DFT results

At the r2SCAN, against HSE06's band edges level, interstitial C in Mg2ZrO4 in C2/m shows a defect's donor level, below the conduction-band bottom of 2.28 eV, a defect's acceptor level, above the valence-band top of 3.28 eV and a defect's deepest level, from the nearer band edge of 2.52 eV.
At the r2SCAN+rVV10 level, tetragonal AgMgInSe3 (silver magnesium indium selenide) in #122 shows a density of 4.96 g/cm³, an energy above competing phases of 13 meV/atom and a cohesive energy of 3.43 eV/atom.
According to r2SCAN, Ba24AuMo7O48 in P-1 has an energy of formation of -2.7 eV per atom.
At the r2SCAN level, the (1 0 2) facet of tetragonal LaSnO (lanthanum tin oxide) in #129 (remark: on (102), N next to La, H to O) shows an energy of NH3's fragments side by side in r2SCAN of -0.62 eV.
According to r2SCAN, orthorhombic Li2Co3B2 (lithium cobalt boride) in #55 has a net moment of 0.0 μB per atom.
According to r2SCAN+rVV10, the (1 0 0) facet of orthorhombic HfTi2O (hafnium titanium oxide) in #65 has a work function of 4.1 eV.
At the r2SCAN level, orthorhombic SeSi in #36 shows a share of the equilibrium shape on its main form of face of 87 %.
At the HSE06 without dispersion (on r2SCAN+D4's structures) level, α-As2Se3 (scheme: MBD, parts: layers) shows an exfoliation energy in HSE06 without a dispersion term of 0.0 meV/Å².
At the r2SCAN level, La5Sn4 in Pnma (remark: the magnetic order is undecided) shows a net moment of 0.1 μB per atom.
At the r2SCAN+rVV10 level, the (1 1 0) facet of cubic Cs2HgTe (cesium mercury telluride) in #225 shows a surface energy of 0.3 J/m².
According to r2SCAN, against HSE06's band edges, a zinc interstitial in cubic Ca4Ta6O19 (calcium tantalum oxide) in #197 has a defect's donor level, below the conduction-band bottom of 0.39 eV and a defect's deepest level, from the nearer band edge of 0.39 eV.
According to r2SCAN+rVV10, α-C2Th in #15 has an energy of formation of -0.4 eV per atom. In the lab, it shows a formation enthalpy of -117.2 kJ/mol, or -0.4049 eV/atom (monoclinic, 298 K).